DFT results

Q: What does r2SCAN+rVV10 give for a Sn-on-Pb substitution in monoclinic PbTi$_{3}$O$_{7}$ (space group No. 11) (1 in 4)?
A: The calculated largest spacing between adjacent energy levels near the Fermi level is 1.682 eV and the calculated gap between the highest occupied and lowest unoccupied levels is 1.682 eV.